First-principles data

Within SCAN+rVV10, Te substituting for Sb in InSb in P3m1 (1 in 18) (remark: doubtful) is found to have an energy of substitution of -0.05 eV. Within LDA, the (100) surface of Sc3SiN in P4/mbm (9.1 Å film) is found to have a work function Φ of 2.40 eV. Within r2SCAN, La2LuNbO7 in Ama2 (remark: doubtful: the cell and its end members may not have kept one structure) is found to have a mixing energy relative to La3NbO7 and Lu3NbO7 in the Cmcm structure of -18.69 meV atom⁻¹. Within LDA, the (110) surface of Sc8C2O in C2/m (16.8 Å film) is found to have a mean density of states in a window of roughly ±0.2 eV centred on EF of 1.232 states/eV per atom. The (110) surface of Nb3Ir4Zn in P4/mmm (4.0 Å film) was studied in HSE12, where its mean density of states in a window of roughly ±0.2 eV centred on EF equals 0.476 states/eV per atom. Within rVV10, copper at the tin position in Pb3SnS4 in Pm (1 in 4) is found to have a unit cell dimension a of 6.009 angstrom, a unit-cell edge length b of 4.210 angstrom, a cell length c of 8.474 angstrom, an average nearest-neighbor distance at the 6-coordinate dopant site of 2.845 angstrom and a volume change per atom of -1.040 %. The (100) surface of CuTa2O6 in P-1 (10.9 Å film) was studied in HSE06 (remark: not the ground state), where its γ_surf equals 0.82 J m-2. Within r2SCAN, the (010) surface of K2Ni3S4 in Fddd (5.0 Å film) is found to have a magnetic moment of 0.22 μ_B/atom.